DFT results

Task: estimate the DFT (r2SCAN) result for AuCuS (space group #63).
Answer: calculated energy band gap 0.1 eV

Q: What does hybrid DFT (HSE06) give for HP-bismuth(III) oxide?
A: The calculated energy band gap is 2.5 eV.
Experimentally, Bi2O3 (P21/c) has a band gap of 2.9 eV.

Task: estimate the DFT (r2SCAN) result for Sr2MgAlN3 (space group P-1).
Answer: calculated energy band gap 1.9 eV

Task: estimate the r2SCAN+rVV10 result for Sn3TiO5 (space group #12).
Answer: calculated energy band gap 0.9 eV

Task: estimate the r2SCAN+rVV10 result for TcMoBr7 (space group #1).
Answer: calculated energy band gap 0.7 eV

Task: estimate the DD-RSH-CAM with spin-orbit coupling result for ZrBaSe2S (space group #62).
Answer: calculated energy band gap 1.4 eV

Task: estimate the r2SCAN+rVV10 result for HgBH3Te (space group #82).
Answer: calculated energy band gap 2.3 eV

Task: estimate the DFT (r2SCAN) result for SnCoGe (space group #7).
Answer: calculated energy band gap 0.0 eV